Calculated properties

Q: What does r2SCAN meta-GGA give for K2NiF6 (potassium hexafluoronickelate) (R-3m)?
A: The magnetic moment is 0.00 μ_B/atom.

Task: estimate the r2SCAN+rVV10 result for Cd2SiTe4 (I-4).
Answer: magnetic moment 0.00 μ_B/atom

Task: estimate the HSE06 hybrid DFT result for Rb2Cu2TiS4 (P42/mcm).
Answer: magnetic moment 0.00 μ_B/atom

Task: estimate the r2SCAN meta-GGA result for YCuAsO (P4/nmm).
Answer: magnetic moment 0.00 μ_B/atom

Q: What does r2SCAN meta-GGA give for K2Au3 (Immm)?
A: The magnetic moment is 0.00 μ_B/atom.

Q: What does r2SCAN meta-GGA give for Li4MgGa2 (R-3m)?
A: The magnetic moment is 0.00 μ_B/atom.

Q: What does r2SCAN+rVV10 give for K2AgAu2 (Immm)?
A: The magnetic moment is 0.00 μ_B/atom.

Task: estimate the r2SCAN+rVV10 result for HfGeCl6 (R-3).
Answer: magnetic moment 0.00 μ_B/atom

Q: What does r2SCAN meta-GGA give for K2BaBeI4Br2 (Cmc21)?
A: The magnetic moment is 0.00 μ_B/atom.

Q: What does r2SCAN meta-GGA give for V12Co2GaSi (Fm-3) (remark: the magnetic order is undecided)?
A: The magnetic moment is 0.01 μ_B/atom.

Q: What does r2SCAN+rVV10 give for KMoSbO5 (P21/c)?
A: The magnetic moment is 0.00 μ_B/atom.

Q: What does DFT (PBEsol) give for NbVN (P4/nmm)?
A: The magnetic moment is 0.00 μ_B/atom.

Q: What does r2SCAN+U give for BiCoO(PO4) (P21/c)?
A: The magnetic moment is 0.00 μ_B/atom.

Task: estimate the r2SCAN meta-GGA result for Be2GeS4 (P-42m).
Answer: magnetic moment 0.00 μ_B/atom

Q: What does r2SCAN meta-GGA give for Ba4ZrN4 (P-1)?
A: The magnetic moment is 0.00 μ_B/atom.

Q: What does r2SCAN meta-GGA give for Ni5Ge3 (P63/mcm)?
A: The magnetic moment is 0.00 μ_B/atom.

Q: What does r2SCAN meta-GGA give for BaBeSi (P63/mmc)?
A: The magnetic moment is 0.00 μ_B/atom.

Q: What does r2SCAN meta-GGA give for Re7Pt (P-6m2)?
A: The magnetic moment is 0.00 μ_B/atom.

Task: estimate the r2SCAN meta-GGA result for Ag2Mg4ScAlS8 (Cmmm).
Answer: magnetic moment 0.00 μ_B/atom

Q: What does r2SCAN+U give for Ba2NiTeO6 (P-3m1)?
A: The magnetic moment is 0.00 μ_B/atom.

Q: What does r2SCAN+rVV10 give for In4Se3 (Pnnm)?
A: The magnetic moment is 0.00 μ_B/atom.

Task: estimate the r2SCAN meta-GGA result for Zn2SnAs2Se (I-4m2).
Answer: magnetic moment 0.00 μ_B/atom

Task: estimate the r2SCAN meta-GGA result for PaAu2Sn (P63/mmc).
Answer: magnetic moment 0.00 μ_B/atom

Task: estimate the r2SCAN+rVV10 result for Cs8AuTl6In5 (R-3c) (remark: the magnetic order is undecided).
Answer: magnetic moment 0.05 μ_B/atom